Computed values

Rh₂Ir (P3̄m1) / PBE / electronic DOS in a window of about ±0.2 eV centered on the Fermi energy 1.233 states/eV per atom
GePbCSn (P3m1) / PBE / electronic DOS in a window of about ±0.2 eV centered on the Fermi energy 0.550 states/eV per atom / average Fermi velocity 6.114 10⁵ m/s
Sn₂AuPd₂Cu (P3̄m1) / LDA / electronic DOS in a window of about ±0.2 eV centered on the Fermi energy 0.297 states/eV per atom
In₂Co₃Mn₃N₂ (Pmmm) / PBEsol / electronic DOS in a window of about ±0.2 eV centered on the Fermi energy 0.985 states/eV per atom / degree of spin polarisation around EF -21.31 % / highest spin moment of any atom 1.422 μB
Ta3TiB4 (Pm-3m) / PBE+rVV10L / electronic DOS in a window of about ±0.2 eV centered on the Fermi energy 0.234 states/eV per atom
Pd₂CoFe₃ (P3m1), lattice parameters set to Fe₃CoMn₂ values / PBE / electronic DOS in a window of about ±0.2 eV centered on the Fermi energy 1.342 states/eV per atom / degree of spin polarisation around EF 9.41 % / highest spin moment of any atom 1.756 μB
Mo₂BiAuO₆ (Pmm2) / PBE / electronic DOS in a window of about ±0.2 eV centered on the Fermi energy 0.410 states/eV per atom
Cr₄CN₃ (Pm3̄m) / PBE (remark: not the ground state) / electronic DOS in a window of about ±0.2 eV centered on the Fermi energy 0.884 states/eV per atom / degree of spin polarisation around EF 55.58 % / highest spin moment of any atom 1.987 μB